Simulation summary

Calculations on tetragonal LiZn2GaSe4 in I-42m with MACE-MPA-0 (machine-learned potential) yield a C44 of 32.31 GPa, a νH of 0.292, a longitudinal wave speed cL in a polycrystal of 4.088 km/s, a vt (polycrystal) of 2.218 km/s and a Debye temperature derived from elastic moduli of 256.1 K.
With PBEsol+DMFT, we obtain for a molybdenum dopant on a chromium site in trigonal SrMnCr2O8 in P-3 (substitution level 1/6) (remark: not the ground state) a long-time d-shell moment in the paramagnet (maximum over sites) of 4.662 μ_B and a highest instantaneous on-site magnetic moment of the d electrons of 4.700 μ_B.
With LDA, we obtain for a neutral yttrium-on-indium antisite in tetragonal Y4In2O in I4/mmm (35-atom supercell) a DOS near EF (about ±0.4 eV) of 0.723 states/eV per atom.
Calculations on a zinc dopant on an aluminum site (4-fold site) in orthorhombic BaPt2Al2 in Cmme (substitution level 1/12) with MACE-MPA-0 (machine-learned potential) (remark: doubtful) yield an energy of substitution of 0.5 eV.
Calculations on trigonal HfZr2TiN4(11-20) surface in P3m1 (4.6 Å slab) with r²SCAN yield a DOS near EF (about ±0.2 eV) of 0.609 states/eV per atom.
Calculations on a neutral antimony-site vacancy (4-fold site) in rhombohedral RbMg4Sb3 in R-3m (32-atom supercell) with HSE06 yield a computed largest Eg near the Fermi energy of 1.110 eV and a computed energy gap between occupied and unoccupied states of 0.000 eV.
Calculations on a neutral antimony-site vacancy in hexagonal VFeSb in P63/mmc (36-atom supercell) with PBEsol yield a DOS near EF (about ±0.4 eV) of 1.199 states/eV per atom, a spin polarisation in the vicinity of the Fermi level of -6.10 %, a total spin moment ms of the cell of 4.516 μ_B and a maximum local spin moment of 2.031 μ_B.
With r²SCAN, we obtain for rhombohedral Mg4RhAu2Ag in R-3m a DOS near EF (about ±0.2 eV) of 0.316 states/eV per atom.
Calculations on a (001)-cut slab of MnGaSn (~12 Å thick, outermost Sn replaced by In) with PBEsol yield a net magnetic moment μ of 0.9 Bohr magnetons per atom.
With r²SCAN, we obtain for a neutral vanadium-site vacancy in cubic V3Cu in Pm-3n (in the vanadium-rich limit, using a cell of 32 atoms) (remark: doubtful) a formation enthalpy of 2.0 eV.
With SG4, we obtain for monoclinic Ta2WTeS5 in Cm (remark: doubtful: it includes the strain energy of another functional's geometry) a ΔHf of -0.8 eV per atom.
Calculations on monoclinic Sr2MgPt2Sn3(010) surface in Cm (4.4 Å slab) with r²SCAN yield a DOS near EF (about ±0.2 eV) of 0.559 states/eV per atom.
Calculations on the (100) surface of Li2HgSiSe4 in I-42m (11.4 Å film) with LDA yield an IP of 4.9 eV.
With mBEEF, we obtain for a cadmium dopant on a palladium site (site 2 of 3) in tetragonal Ca4Pd3Sb8 in P-4m2 (substitution level 1/6) a DOS near EF (about ±0.4 eV) of 0.603 states/eV per atom.
With HSE06, we obtain for a neutral Zn vacancy (site 1 of 2) in MgHg3Zn2Te6 in P3m1 (36-atom cell, from the pure elements) (remark: doubtful: it includes the strain energy of another functional's geometry) a formation enthalpy of 3.2 eV.
Calculations on tetragonal Ir3Zn(100) surface in I4/mmm (7.6 Å slab) with vdW-DF3-opt2 yield a WF of 5.5 eV.
With MACE-MPA-0 (machine-learned potential), we obtain for a neutral tin-on-titanium antisite in tetragonal TiTaSn4 in I4/mcm (supercell size: 24 atoms, reference: pure elements) a formation enthalpy of 1.1 eV.
Calculations on VMo2C2 in R-3m with HSE06 (remark: doubtful: it includes the strain energy of another functional's geometry) yield a ΔHf of -0.3 eV per atom.
Calculations on a neutral Al vacancy (site 1 of 2) in AlH3 in Cmcm (72-atom cell, Al-rich) with PBEsol+D3(BJ) (remark: doubtful: it includes the strain energy of another functional's geometry) yield a formation enthalpy of 3.6 eV.
Calculations on a tungsten dopant on an yttrium site in AlB2-type yttrium diboride (substitution level 1/18) with TM yield a DOS near EF (about ±0.4 eV) of 0.296 states/eV per atom.
With r2SCAN+rVV10, we obtain for orthorhombic La2Ni2Ga in Cmmm a DOS near EF (about ±0.4 eV) of 0.724 states/eV per atom.
Calculations on a (111)-cut slab of K2VBr6 (around 12 Å in thickness, indices relative to the ordered structure's axes, outermost K exchanged for Ag) with HSE12s yield a maximum local spin moment of 1.093 μ_B.
Calculations on orthorhombic Ni6TiSi2Ge2 in Amm2 with vdW-DF-C09 (remark: doubtful: it includes the strain energy of another functional's geometry) yield a formation energy referenced to the P-6m2 phases of Ni6TiGe4 and Ni6TiSi4 of -13.25 meV/atom.
Calculations on As substituting for Se in Pb4SSe2Te in Cmmm (1 in 8) with r²SCAN yield an energy of substitution of 1.8 eV.
Calculations on Au substituting for Mg (site 3 of 3) in Ba2Mg4Sn3Ge in C222 (1 in 12) with PBEsol yield a DOS near EF (about ±0.4 eV) of 0.335 states/eV per atom.
Calculations on orthorhombic CdZn2Te3 in Cmc21 with PBEsol yield a computed band-gap energy of 1.0 eV.
Calculations on orthorhombic Cs2MgPbAsP in Pmm2 with PET-MAD-S 1.6 (machine-learned potential) yield a volume of 34 Å^3/atom.
Calculations on Sn substituting for Si in Cu2HgSiS4 in Pmn21 (1 in 4) with PBEsol yield an energy of substitution of 1.1 eV.
Calculations on trigonal SrCu2Se2 in P-3m1 with HISS+SOC yield a computed band-gap energy of 2.1 eV.
With HSE06, we obtain for monoclinic Al4Se3S2 in C2/m a DOS near EF (about ±0.4 eV) of 0.183 states/eV per atom.
With HSE12, we obtain for monoclinic YbAu4 in C2/m a DOS near EF (about ±0.4 eV) of 0.263 states/eV per atom.
Calculations on orthorhombic HfFeP(100) surface in Pnma (12.4 Å slab) with HSE06 (remark: doubtful: it includes the strain energy of another functional's geometry) yield a specific surface energy of 2.5 J/m².